DFT-PBEsol gives the band of the As-H stretch of AsH2 bonded to Si (one mode per cell) at the reacting site after the step AsH3(g) → AsH2* + H* (at two bonded surface atoms (bare Si and bare Si)) on H/Si(110) (H-capped everywhere but the reacting site) (simulation cell of 1.3 nm²) (remark: not checked against measurements; the product may have lower forms; rough, from few k-points) a sum of the two in-plane components of the infrared intensity per cell of 20 km/mol.
r2SCAN+rVV10 gives the band of the antisymmetric Si-Cl stretch of Cl bonded to Si (mixed with the skeletal bend at Si bonded to three Cl and O; 2 modes per cell) at the reacting site after the step Hf-O-H* + SiCl4 → Hf-O-SiCl3* + HCl (earlier: HfCl4 binds at O-H and loses Cl as HCl, then H2O replaces the grafted group's Cl with OH, releasing HCl (three times)) on α-cristobalite SiO<sub>2</sub>(101) surface with 4.9 single silanol groups per nm² (simulation cell of 1.6 nm²) (remark: not checked against measurements; the product may have lower forms) an out-of-plane IR intensity per cell of 40 km/mol.
r2SCAN+rVV10 gives the band of the bend of OH bonded to two Al (the lower in wavenumber of 2 such; 5 modes per cell) on hydroxylated α-Al<sub>2</sub>O<sub>3</sub>(0001) surface with 15.3 bridging OH groups per nm² (simulation cell of 1.4 nm²) (remark: not checked against measurements) an out-of-plane IR intensity per cell of 3.0 km/mol.
rev-vdW-DF2 predicts that the band of the Hf-Cl stretch of Cl bonded to Hf (mixed with the skeletal bend at Hf bonded to three Cl and three O; skeletal bend at Hf bonded to Cl and six O; one mode per cell) at the reacting site before the step O-H* + O-HfCl3* → (O)2HfCl2* + HCl (earlier: HfCl4 binds at O-H and loses Cl as HCl) on hydroxylated monoclinic HfO2(-111), with 2.3 terminal OH and 2.3 bridging OH per nm² (1.3 nm² cell) (remark: not checked against measurements; less sure, as it couples to atoms that were held) has an out-of-plane IR intensity per cell of 15 km/mol.
DFT-PBEsol predicts that the band of the twist of NH2 bonded to Hf and Si (one mode per cell) at the reacting site after the step N-H* + Hf(NMe2)4 → N-Hf(NMe2)3* + HNMe2 on β-Si3N4(0001) with 6.0 NH2 and 6.0 NH per nm² (1.5 nm² cell) (remark: not checked against measurements; the product may have lower forms; rough, from few k-points) has a sum of the two in-plane components of the infrared intensity per cell of 97 km/mol.
DFT-PBEsol gives the band of the Al-N stretch of NH2 bonded to Al (mixed with the motion of the slab's own bonds; the lower in wavenumber of 2 such; 2 modes per cell) at the reacting site before the step N-H* + Hf(NMe2)4 → N-Hf(NMe2)3* + HNMe2 on AlN(10-10) fully covered with Al–NH<sub>2</sub> and N–H groups (one adsorbate per top-layer Al or N) (simulation cell of 0.9 nm²) (remark: not checked against measurements) an out-of-plane IR intensity per cell of 0.5 km/mol.
r2SCAN+rVV10 gives the band of the scissor of CH2 bonded to C and S (one mode per cell) at the reacting site after the step EtSH → SEt* + H* (EtSH dissociates at a bond to H) on bare Cu(111) (0.9 nm² cell) (remark: not checked against measurements; the product may have lower forms) an out-of-plane IR intensity per cell of 0.5 km/mol.
DFT-PBEsol predicts that the band of the C-C stretch of CH bonded to two C and Ru (the 2nd highest in wavenumber of 4 such; one mode per cell) at the reacting site after the step aniline → NHPh* + H* (aniline dissociates at a bond to H) on bare (0001)-oriented Ru (simulation cell of 1.0 nm²) (remark: not checked against measurements; the product may have lower forms) has an out-of-plane IR intensity per cell of 0.4 km/mol.